Computed values

With PBEsol+SOC, we obtain for Zr$_5$CuBi$_3$ (P6$_3$/mcm) an intraband plasma frequency Ω$_p$ of 2.7 eV, an rms Fermi velocity of 0.35 ×10⁶ m/s, a spin-summed Fermi-level DOS of 0.49 per eV per atom, an electron–phonon coupling constant λ of 0.30, a transport electron-phonon coupling constant of 0.34 and a phonon energy at which the cumulative transport electron-phonon coupling reaches half its total of 13 meV.

Calculations on C15 LaNi$_2$ (Fd$\bar{3}$m) with r²SCAN yield an intraband plasma frequency Ω$_p$ of 3.7 eV, an rms Fermi velocity of 0.43 ×10⁶ m/s, a logarithmic average phonon frequency ω$_{log}$ of 8.6 meV, an α²F(ω)/ω-weighted RMS phonon energy of 12 meV, a λ⟨ω²⟩ of 55 meV² and a λ-weighted median phonon energy of 8.9 meV.

With r²SCAN, we obtain for LaPdAg (Pnma) an a-axis plasma energy of 3.4 eV, an ω$_p$ (E ∥ b) of 3.8 eV and an ω$_p$ (E ∥ c) of 3.0 eV.

With r²SCAN, we obtain for SrAuSi$_3$ (I4mm) an intraband plasma frequency Ω$_p$ of 5.1 eV, an rms Fermi velocity of 0.90 ×10⁶ m/s, a spin-summed Fermi-level DOS of 0.24 per eV per atom, an electron–phonon coupling constant λ of 0.50, a transport electron-phonon coupling constant of 0.54 and a phonon energy at which the cumulative transport electron-phonon coupling reaches half its total of 18 meV.

Calculations on Sc$_3$Ge$_2$S (Immm) with r²SCAN yield an intraband plasma frequency Ω$_p$ of 3.7 eV, an rms Fermi velocity of 0.51 ×10⁶ m/s, a logarithmic average phonon frequency ω$_{log}$ of 17 meV, an α²F(ω)/ω-weighted RMS phonon energy of 22 meV, a λ⟨ω²⟩ of 160 meV² and a λ-weighted median phonon energy of 19 meV.

Calculations on Mn2Ga2Si (P-3m1) with GGA-PBEsol yield a plasma frequency of the majority-spin carriers of 3.3 eV, a density of states at the Fermi energy in the majority spin channel of 0.59 per eV per atom, a majority-spin electron–phonon coupling constant λ of 0.63, a majority-spin transport electron-phonon coupling constant of 0.73, a spin-resolved plasma frequency (minority channel) of 2.5 eV and a minority-spin DOS at E$_F$ of 0.19 per eV per atom.

With r²SCAN, we obtain for anti-CdI2-type dititanium oxide (P$\bar{3}$m1) an a-axis plasma energy of 3.2 eV and an ω$_p$ (E ∥ c) of 4.8 eV.

Calculations on ScRuSi (P-62m) with r²SCAN yield an intraband plasma frequency Ω$_p$ of 2.4 eV, an rms Fermi velocity of 0.43 ×10⁶ m/s, a spin-summed Fermi-level DOS of 0.19 per eV per atom, an electron–phonon coupling constant λ of 0.35, a transport electron-phonon coupling constant of 0.50 and a phonon energy at which the cumulative transport electron-phonon coupling reaches half its total of 26 meV.

Calculations on TiNb$_3$Ir$_4$ (P4/mmm) with PBEsol+SOC yield an a-axis plasma energy of 6.3 eV and an ω$_p$ (E ∥ c) of 4.5 eV.

Calculations on TaV$_4$W (F$\bar{4}$3m) with r²SCAN yield an intraband plasma frequency Ω$_p$ of 3.4 eV, an rms Fermi velocity of 0.55 ×10⁶ m/s, a logarithmic average phonon frequency ω$_{log}$ of 26 meV, an α²F(ω)/ω-weighted RMS phonon energy of 31 meV, a λ⟨ω²⟩ of 100 meV² and a λ-weighted median phonon energy of 31 meV.

Calculations on lanthanum nickel carbide (Amm2) with r²SCAN yield an intraband plasma frequency Ω$_p$ of 3.2 eV, an rms Fermi velocity of 0.32 ×10⁶ m/s, a logarithmic average phonon frequency ω$_{log}$ of 28 meV, an α²F(ω)/ω-weighted RMS phonon energy of 44 meV, a λ⟨ω²⟩ of 1500 meV² and a λ-weighted median phonon energy of 36 meV.

With r²SCAN, we obtain for ZnIn$_5$S$_8$ (F$\bar{4}$3m) an intraband plasma frequency Ω$_p$ of 2.9 eV, an rms Fermi velocity of 0.60 ×10⁶ m/s, a logarithmic average phonon frequency ω$_{log}$ of 14 meV, an α²F(ω)/ω-weighted RMS phonon energy of 22 meV, a λ⟨ω²⟩ of 250 meV² and a λ-weighted median phonon energy of 18 meV.

Calculations on Y$_3$IrPt$_2$Sn$_3$ (P$\bar{6}$2m) with PBEsol+SOC yield an a-axis plasma energy of 2.6 eV and an ω$_p$ (E ∥ c) of 4.3 eV.

With PBEsol+SOC, we obtain for YPtIn (P-62m) an a-axis plasma energy of 2.7 eV and an ω$_p$ (E ∥ c) of 4.4 eV.

With r²SCAN, we obtain for Ba$_2$PdCuP$_2$ (P$\bar{6}$m2) an intraband plasma frequency Ω$_p$ of 3.3 eV, an rms Fermi velocity of 0.66 ×10⁶ m/s, a spin-summed Fermi-level DOS of 0.22 per eV per atom, an electron–phonon coupling constant λ of 0.30, a transport electron-phonon coupling constant of 0.31 and a phonon energy at which the cumulative transport electron-phonon coupling reaches half its total of 12 meV.

With PBEsol+SOC, we obtain for osmium diboride (P6$_3$/mmc) an intraband plasma frequency Ω$_p$ of 3.5 eV, an rms Fermi velocity of 0.38 ×10⁶ m/s, a logarithmic average phonon frequency ω$_{log}$ of 22 meV, an α²F(ω)/ω-weighted RMS phonon energy of 37 meV, a λ⟨ω²⟩ of 710 meV² and a λ-weighted median phonon energy of 17 meV.

Calculations on YPtAs (P63/mmc) with r²SCAN yield an intraband plasma frequency Ω$_p$ of 3.0 eV, an rms Fermi velocity of 0.54 ×10⁶ m/s, a spin-summed Fermi-level DOS of 0.24 per eV per atom, an electron–phonon coupling constant λ of 0.32, a transport electron-phonon coupling constant of 0.35 and a phonon energy at which the cumulative transport electron-phonon coupling reaches half its total of 11 meV.

Calculations on Y$_6$S$_5$ (C2/m) with r²SCAN yield an intraband plasma frequency Ω$_p$ of 2.8 eV, an rms Fermi velocity of 0.40 ×10⁶ m/s, a spin-summed Fermi-level DOS of 0.42 per eV per atom, an electron–phonon coupling constant λ of 0.39, a transport electron-phonon coupling constant of 0.40 and a phonon energy at which the cumulative transport electron-phonon coupling reaches half its total of 15 meV.

With PBEsol+SOC, we obtain for Ta$_4$NbRh (Cmmm) an intraband plasma frequency Ω$_p$ of 4.9 eV, an rms Fermi velocity of 0.54 ×10⁶ m/s, a logarithmic average phonon frequency ω$_{log}$ of 17 meV, an α²F(ω)/ω-weighted RMS phonon energy of 19 meV, a λ⟨ω²⟩ of 91 meV² and a λ-weighted median phonon energy of 18 meV.

Calculations on MAX-phase Ta$_2$GaC with PBEsol+SOC yield an a-axis plasma energy of 5.5 eV and an ω$_p$ (E ∥ c) of 2.7 eV.

Calculations on TbNiAl (P$\bar{6}$2m) with r²SCAN yield an intraband plasma frequency Ω$_p$ of 3.7 eV, an rms Fermi velocity of 0.35 ×10⁶ m/s, a spin-summed Fermi-level DOS of 0.73 per eV per atom, an electron–phonon coupling constant λ of 0.50, a transport electron-phonon coupling constant of 0.52 and a phonon energy at which the cumulative transport electron-phonon coupling reaches half its total of 13 meV.

With r²SCAN, we obtain for TbCd$_3$ (P6$_3$/mmc) an a-axis plasma energy of 4.2 eV and an ω$_p$ (E ∥ c) of 4.6 eV.

Calculations on Ca$_2$IrPdZn (Imm2) with PBEsol+SOC yield an a-axis plasma energy of 4.2 eV, an ω$_p$ (E ∥ b) of 3.4 eV and an ω$_p$ (E ∥ c) of 4.3 eV.

Calculations on SrAu2Ga2 (P4/nmm) with PBEsol+SOC yield an intraband plasma frequency Ω$_p$ of 4.8 eV, an rms Fermi velocity of 0.65 ×10⁶ m/s, a logarithmic average phonon frequency ω$_{log}$ of 6.2 meV, an α²F(ω)/ω-weighted RMS phonon energy of 10 meV, a λ⟨ω²⟩ of 69 meV² and a λ-weighted median phonon energy of 5.5 meV.

Calculations on La3TiSb5 (P63/mcm) with r²SCAN yield an intraband plasma frequency Ω$_p$ of 3.1 eV, an rms Fermi velocity of 0.53 ×10⁶ m/s, a logarithmic average phonon frequency ω$_{log}$ of 12 meV, an α²F(ω)/ω-weighted RMS phonon energy of 15 meV, a λ⟨ω²⟩ of 77 meV² and a λ-weighted median phonon energy of 13 meV.

With GGA-PBEsol, we obtain for C15 ZrFe2 (Fd-3m) a plasma frequency of the majority-spin carriers of 2.7 eV, a density of states at the Fermi energy in the majority spin channel of 0.29 per eV per atom, a majority-spin electron–phonon coupling constant λ of 0.24, a majority-spin transport electron-phonon coupling constant of 0.25, a spin-resolved plasma frequency (minority channel) of 2.6 eV and a minority-spin DOS at E$_F$ of 0.46 per eV per atom.

Calculations on BaCuAl2 (Cmcm) with r²SCAN yield an a-axis plasma energy of 4.5 eV, an ω$_p$ (E ∥ b) of 3.3 eV and an ω$_p$ (E ∥ c) of 4.6 eV.

With r²SCAN, we obtain for WPt$_2$ (Immm) an intraband plasma frequency Ω$_p$ of 6.1 eV, an rms Fermi velocity of 0.62 ×10⁶ m/s, a spin-summed Fermi-level DOS of 0.57 per eV per atom, an electron–phonon coupling constant λ of 0.52, a transport electron-phonon coupling constant of 0.64 and a phonon energy at which the cumulative transport electron-phonon coupling reaches half its total of 15 meV.

With GGA-PBEsol, we obtain for Ni3Cu (Pm-3m) a plasma frequency of the majority-spin carriers of 4.7 eV, a density of states at the Fermi energy in the majority spin channel of 0.19 per eV per atom, a majority-spin electron–phonon coupling constant λ of 0.058, a majority-spin transport electron-phonon coupling constant of 0.059, a spin-resolved plasma frequency (minority channel) of 3.6 eV and a minority-spin DOS at E$_F$ of 0.78 per eV per atom.

With GGA-PBEsol, we obtain for Fe$_5$Rh$_3$ (Im$\bar{3}$m) a plasma frequency of the majority-spin carriers of 4.5 eV, a density of states at the Fermi energy in the majority spin channel of 0.11 per eV per atom, a majority-spin electron–phonon coupling constant λ of 0.076, a majority-spin transport electron-phonon coupling constant of 0.073, a spin-resolved plasma frequency (minority channel) of 2.5 eV and a minority-spin DOS at E$_F$ of 0.48 per eV per atom.

Calculations on NiAs-type nickel polonide with r²SCAN yield an intraband plasma frequency Ω$_p$ of 6.3 eV, an rms Fermi velocity of 0.69 ×10⁶ m/s, a spin-summed Fermi-level DOS of 0.65 per eV per atom, an electron–phonon coupling constant λ of 0.44, a transport electron-phonon coupling constant of 0.46 and a phonon energy at which the cumulative transport electron-phonon coupling reaches half its total of 12 meV.

With PBEsol+SOC, we obtain for CaTaIr$_2$Al (I$\bar{4}$m2) an intraband plasma frequency Ω$_p$ of 3.3 eV, an rms Fermi velocity of 0.37 ×10⁶ m/s, a spin-summed Fermi-level DOS of 0.57 per eV per atom, an electron–phonon coupling constant λ of 0.36, a transport electron-phonon coupling constant of 0.38 and a phonon energy at which the cumulative transport electron-phonon coupling reaches half its total of 12 meV.